DFT results

Calculations on the reaction Ru(EtCp)2 → C14H17Ru* + H* (by C-H scission; Ru(EtCp)2 = bis(ethylcyclopentadienyl)ruthenium) at a full inhibitor layer of (dimethylamino)dimethyl(3,3,3-trifluoropropyl)silane (bound by SiMe2(C2H4CF3)(NMe2) → SiC7H15NF3* + ½ H2; 1.9 per nm²), less one molecule per cell, on Ru(0001) (clean surface) (1.57 nm² surface unit cell, gas-phase pressure of 10 Pa) with transition-state theory on optB88-vdW//r2SCAN+rVV10 (remark: not checked against measurements; an unconfirmed saddle; with estimated vibrations) yield a Arrhenius activation energy of the reaction from the adsorbed state (250 °C) of 0.69 eV, a log10 of the rate constant of the reaction from the adsorbed state in s⁻¹ (250 °C) of 6.5, a log10 of the reverse rate constant in s⁻¹ (250 °C) of 10.1 and a log10 of the reaction probability per collision (250 °C) of 0.0.
With transition-state theory on optB88-vdW//r2SCAN+rVV10, we obtain for the reaction HfI4 → HfI3* + I* at a full inhibitor layer of butanethiol (bound by BuSH → C4H9S* + ½ H2; 6.1 per nm²) on W(110) (clean surface) (1.48 nm² surface unit cell, gas-phase pressure of 10 Pa) (remark: not checked against measurements; from a constrained structure, not a true saddle; the inhibitors move aside, over an unknown barrier; with estimated vibrations) a log10 of the rate constant of the reaction from the adsorbed state in s⁻¹ (250 °C) of -35.5.
Calculations on the reaction O-H* + HfCp(OMe)3 → O-Hf(OMe)3* + CpH (HfCp(OMe)3 = (cyclopentadienyl)trimethoxohafnium) at a full inhibitor layer of (dimethylamino)trimethylsilane (bound by SiMe3(NMe2) + H* → SiC3H9* + C2H7N; 2.5 per nm²) on amorphous HfO2 with 6.7 OH per nm² (1.19 nm² cell) with r2SCAN+rVV10 (remark: not checked against measurements; one patch of a glass that a learned potential made) yield a transition-state energy (relative to the separated reactants) of 1.10 eV, an activation barrier (from the adsorbed state) of 2.00 eV, a shift of the transition-state energy by the inhibitor (inhibited less uninhibited surface, each at its best site) of 2.76 eV, a reaction energy (from the separated reactants to the adsorbed products) of 0.89 eV and a reaction energy (from the separated reactants to the separated products) of -0.59 eV.
Calculations on the reaction Mo(CO)6 → Mo(CO)5* + CO* at a full inhibitor layer of 3-hexyne (bound by hexyne → C6H9* + ½ H2; 2.8 per nm²) on bare TiN(100) slab (1.78 nm² surface unit cell, gas-phase pressure of 10 Pa) with transition-state theory on r2SCAN+rVV10 (remark: not checked against measurements; from a constrained structure, not a true saddle; its electronic state is in doubt; with estimated vibrations) yield a Arrhenius activation energy of the reaction from the adsorbed state (250 °C) of 1.10 eV, a log10 of the prefactor of the reaction from the adsorbed state in s⁻¹ (250 °C) of 10.6, a log10 of the rate constant of the reaction from the adsorbed state in s⁻¹ (250 °C) of 0.0, a log10 of the reverse rate constant in s⁻¹ (250 °C) of 8.8 and a log10 of the forward rate per site in s⁻¹, ignoring the reverse reaction (250 °C) of -8.1.
With r2SCAN+rVV10, we obtain for the reaction O-[C3H9Si]* + Ni(dmap)2 → O-Ni(dmap)* + [C3H9Si]dmap (Ni(dmap)2 = bis(1-dimethylamino-2-propoxo)nickel) at a full inhibitor layer of (dimethylamino)trimethylsilane (bound by SiMe3(NMe2) + H* → SiC3H9* + C2H7N; 0.7 per nm²) on methylated amorphous SiO2 (a model of SiOCH), with 2.8 Si-CH3 and 1.4 OH per nm² (1.45 nm² cell) (remark: not checked against measurements; one patch of a glass that a learned potential made; the slab may have a lower form) a reaction energy (from the separated reactants to the adsorbed products) of 0.09 eV.
Calculations on the reaction MoO2Br* + H2 → (MoO2Br·H2)* (with its H-H bond parted) on O-MoO2Br*-bearing amorphous WO3 surface (4.1 OH per nm², representing native WOx) formed by O-H* + MoO2Br2 → O-MoO2Br* + HBr (1.46 nm² surface unit cell, gas-phase pressure of 10 Pa) with transition-state theory on rev-vdW-DF2//r2SCAN+rVV10 (remark: not checked against measurements; a spin crossing wasn't calculated; one patch of a glass that a learned potential made; the path was followed in a higher electronic state; the product can fall back, so it assumes a further step that takes 1 s; with estimated vibrations) yield a log10 of the net rate per site in s⁻¹, ignoring competing reactions (150 °C) of -17.1, a log10 of the net rate per site in s⁻¹, ignoring competing reactions (250 °C) of -13.4, a log10 of the net rate per site in s⁻¹, ignoring competing reactions (350 °C) of -12.2 and a log10 of the net rate per site in s⁻¹, ignoring competing reactions (450 °C) of -12.1.
With r2SCAN+rVV10, we obtain for the reaction Ru(tmm)(CO)3 → C7H5O3Ru* + H* (by C-H scission; Ru(tmm)(CO)3 = tricarbonyl(trimethylenemethane)ruthenium) on Cu(110) (clean surface) (slab cell with a surface area of 1.08 nm²) a C-H distance at the transition state (a bond that the reaction breaks) of 1.90 Å and a lower bound on the transition state's imaginary frequency of 922 cm-1.
Calculations on the reaction Si-H* + MoOCl4 → Si-Cl* + MoHOCl3 on Si(100)-(2×1) with one Si–NH2 and one Si–H per dimer and all Si–NH2 sites along the same edge of the row (1.18 nm² surface unit cell, gas-phase pressure of 10 Pa) with transition-state theory on HSE06-D3(BJ)//r2SCAN+rVV10 (remark: r2SCAN+rVV10 missed its lab check on sticking probabilities; an electron probably moves on adsorption; its electronic state is in doubt; with estimated vibrations) yield a log10 of the net rate per site in s⁻¹, ignoring competing reactions (150 °C) of 1.7, a log10 of the net rate per site in s⁻¹, ignoring competing reactions (250 °C) of 3.7, a log10 of the net rate per site in s⁻¹, ignoring competing reactions (350 °C) of 4.1 and a log10 of the net rate per site in s⁻¹, ignoring competing reactions (450 °C) of 4.0.
Calculations on MoCl5 adsorbed on a full inhibitor layer of (dimethylamino)trimethylsilane (bound by SiMe3(NMe2) → SiC5H14N* + ½ H2; 2.0 per nm²) on bare Rh(111) (0.99 nm² cell) with optB88-vdW//r2SCAN+rVV10 (remark: not checked against measurements; its electronic state is in doubt; r2SCAN+rVV10's magnetism here may be an artefact; the inhibitors move aside, over an unknown barrier) yield a molecular adsorption energy (negative if bound) of -3.46 eV.
With transition-state theory on r2SCAN+rVV10, we obtain for the reaction Ru(C6H6)* + H2 → Ru(H2)* + C6H6 (with the co-reactant's H-H bond parted) on hydroxylated monoclinic ZrO2(-111), with 4.5 bridging OH per nm², carrying the product of Ru(C6H6)(chd) → Ru(C6H6)* + chd (1.33 nm² surface unit cell, gas-phase pressure of 10 Pa) (remark: not checked against measurements; a lower path may exist; the adsorbed product is no minimum) a log10 of the net rate per site in s⁻¹, ignoring competing reactions (150 °C) of -10.7, a log10 of the net rate per site in s⁻¹, ignoring competing reactions (250 °C) of -7.4, a log10 of the net rate per site in s⁻¹, ignoring competing reactions (350 °C) of -5.3 and a log10 of the net rate per site in s⁻¹, ignoring competing reactions (450 °C) of -3.7.
Calculations on tricarbonyl(trimethylenemethane)ruthenium adsorbed on a full inhibitor layer of phenol (bound by phenol → C6H5O* + H*; 1.7 per nm²) on NH2/NH-terminated amorphous Si3N4 (4.3 NH2/nm², 4.3 NH/nm²) (1.16 nm² surface unit cell, gas-phase pressure of 10 Pa) with transition-state theory on optB88-vdW//r2SCAN+rVV10 (remark: not checked against measurements; one patch of a glass that a learned potential made; the slab has a lower form; with estimated vibrations) yield a log10 of the equilibrium fractional coverage by the intact molecule, ignoring reactions (250 °C) of -5.3.
Calculations on the reaction C3H9Si* + H2O → C3H10OSi + H* at a full inhibitor layer of (dimethylamino)trimethylsilane (bound by SiMe3(NMe2) + H* → SiC3H9* + C2H7N; 2.8 per nm²) on wurtzite-structure (B4) CoO(0001) with 5.7 bridging OH per nm², standing in for the native oxide of cobalt (slab cell with a surface area of 1.40 nm²) with rev-vdW-DF2//r2SCAN+rVV10 (remark: r2SCAN+rVV10 missed its lab check on layers' densities and losses; this method nearly closes the oxide's gap) yield a reaction energy (from the separated reactants to the adsorbed products) of -0.14 eV, a reaction energy (from the separated reactants to the separated products) of 0.57 eV and a desorption energy of the gaseous product of 0.71 eV.
With transition-state theory on r2SCAN+rVV10, we obtain for MoO2Cl2 adsorbed on a full inhibitor layer of pyridine (bound by pyridine → C5H4N* + ½ H2; 4.6 per nm²) on bare Mo(110) (1.54 nm² cell) (remark: not checked against measurements; it binds more strongly between the inhibitors; the adsorbed precursor is ionized, so this holds only at about one per cell; with estimated vibrations) a Arrhenius activation energy of molecular desorption (400 °C) of 1.15 eV, a log10 of the rate constant of molecular desorption in s⁻¹ (250 °C) of 5.3, a log10 of the rate constant of molecular desorption in s⁻¹ (400 °C) of 7.8 and a log10 of the rate constant of molecular desorption in s⁻¹ (550 °C) of 9.3.
Calculations on the reaction Ru(tmm)(CO)3 → Ru(tmm)(CO)2* + CO (Ru(tmm)(CO)3 = tricarbonyl(trimethylenemethane)ruthenium) at a full inhibitor layer of (dimethylamino)trimethylsilane (bound by SiMe3(NMe2) → SiC4H12N* + CH3*; 0.9 per nm²) on bare amorphous Al2O3 (1.11 nm² cell, gas at 10 Pa) with transition-state theory on r2SCAN+rVV10 (remark: not checked against measurements; an unconfirmed saddle; one patch of a glass that a learned potential made; with estimated vibrations) yield a Arrhenius activation energy of the reaction from the adsorbed state (250 °C) of 1.62 eV, a log10 of the prefactor of the reaction from the adsorbed state in s⁻¹ (250 °C) of 12.9, a log10 of the rate constant of the reaction from the adsorbed state in s⁻¹ (250 °C) of -2.7, a log10 of the reverse rate constant in s⁻¹ (250 °C) of 9.7 and a log10 of the reaction probability per collision (250 °C) of -12.8.
With transition-state theory on rev-vdW-DF2//r2SCAN+rVV10, we obtain for the reaction C4H7O* → C3H7* + CO* at a full inhibitor layer of butanal (bound by butanal → C4H7O* + ½ H2; 5.4 per nm²) on Pt(111) (clean surface) (slab cell with a surface area of 1.67 nm²) (remark: r2SCAN+rVV10 missed its lab check on layers' densities and losses; other bonds change too; the loss may only thin the layer; the product can fall back, so it assumes a further step that takes 1 s; the products may lie far above their lowest places; the reference surface relaxed to a lower form; with estimated vibrations) a log10 of the net rate per site in s⁻¹, ignoring competing reactions (150 °C) of -5.9, a log10 of the net rate per site in s⁻¹, ignoring competing reactions (250 °C) of -2.2, a log10 of the net rate per site in s⁻¹, ignoring competing reactions (350 °C) of -0.4 and a log10 of the net rate per site in s⁻¹, ignoring competing reactions (450 °C) of -0.2.
With RPBE//r2SCAN+rVV10, we obtain for the reaction Hf(NMe2)4 → C8H23HfN4* + H* (by C-H scission, on the surface's metal atoms; Hf(NMe2)4 = tetrakis(dimethylamido)hafnium) on bare W2N(001) isostructural with tetragonal β-Mo2N (slab cell with a surface area of 1.46 nm²) (remark: not checked against measurements; its electronic state is in doubt; the slab has a lower form) a reaction energy (from the separated reactants to the adsorbed products, with the surface annealed) of -1.23 eV.